With LAK on r2SCAN geometries, we obtain for a Ga atom (bonded to 4 O; 3.09 Å from the defect) at interstitial H (charge -1; as a hydroxyl; nearest metals Ga at 2.3 Å, Zn at 2.4 Å, In at 2.6 Å, Zn at 2.9 Å and In at 3.0 Å) in InGaZnO4 in a low-density amorphous state at 4.75 g/cm³ (remark: such values missed their lab check; a learned potential made the glass; metals trap two of the electrons, and in HSE06 such forms are almost never as stable as charge +1; the sign means little, as η is near 1) a quadrupole coupling C_Q of ⁷¹Ga of 14.0 MHz.